Simulation summary

Nb2RuAu in P4/mmm by DFT (r2SCAN) => resistivity times mean free path along worst axis 8.06 ×10⁻¹⁶ Ω m²
MgMnRu2 intermetallic in P4/mmm, no. 123 by DFT (r2SCAN) => resistivity times mean free path along worst axis 27.5 ×10⁻¹⁶ Ω m²
CaLa4N4 (calcium lanthanum nitride) in I4/m, no. 87 by DFT (r2SCAN) => resistivity times mean free path along worst axis 41.9 ×10⁻¹⁶ Ω m², spin polarisation of current -1 %
Zr2Mn3Ni4 intermetallic in C2/m, no. 12 by DFT (r2SCAN) => resistivity times mean free path along worst axis 35.1 ×10⁻¹⁶ Ω m²
LaYMg14 intermetallic in Amm2, no. 38 by DFT (r2SCAN) => resistivity times mean free path along worst axis 30.8 ×10⁻¹⁶ Ω m²
YScNi2Zn intermetallic in Imm2, no. 44 by DFT (r2SCAN) => resistivity times mean free path along worst axis 25.8 ×10⁻¹⁶ Ω m²
LuCr2Si2 (lutetium chromium silicide) in I4/mmm, no. 139 by DFT (r2SCAN) => resistivity times mean free path along worst axis 26.0 ×10⁻¹⁶ Ω m²
SrZn2Ge2 (strontium zinc germanide) in C2/m, no. 12 by DFT (r2SCAN) => resistivity times mean free path along worst axis 98.5 ×10⁻¹⁶ Ω m²
Sc3Pd4In4 intermetallic in Immm, no. 71 by DFT (r2SCAN) => resistivity times mean free path along worst axis 33.4 ×10⁻¹⁶ Ω m²
BaAu2ZnGa intermetallic in I-4m2, no. 119 by DFT (r2SCAN) => resistivity times mean free path along worst axis 34.6 ×10⁻¹⁶ Ω m²
La9Mg3Co2 in P-3m1 by DFT (r2SCAN) => resistivity times mean free path along worst axis 19.6 ×10⁻¹⁶ Ω m², spin polarisation of current -24 %
ZrFePt2 in I4/mmm by DFT (r2SCAN) => resistivity times mean free path along worst axis 13.8 ×10⁻¹⁶ Ω m², spin polarisation of current -13 %
Ni6GeAs in P4/mmm by DFT (r2SCAN) => resistivity times mean free path along worst axis 21.3 ×10⁻¹⁶ Ω m²
Zr2RhGa8 in P4/mmm by DFT (r2SCAN) => resistivity times mean free path along worst axis 26.0 ×10⁻¹⁶ Ω m²
HfNiB4 (hafnium nickel boride) in Pbam, no. 55 by DFT (r2SCAN) => resistivity times mean free path along worst axis 22.4 ×10⁻¹⁶ Ω m²
HfRh5Zn2 intermetallic in I4/mmm, no. 139 by DFT (r2SCAN) => resistivity times mean free path along worst axis 16.5 ×10⁻¹⁶ Ω m²